Compound, Space group, System, Method, Mean outward shift of the defect site's first shell of neighbours [Å], Largest shift of a host atom [Å]
TaNb2Mo2Si10, No. 69, "neutral Si-site vacancy (V(Si)) (next to 2 Mo, 5 Si and 3 Ta), 45-site supercell", DFT-r2SCAN, 0.014, 0.076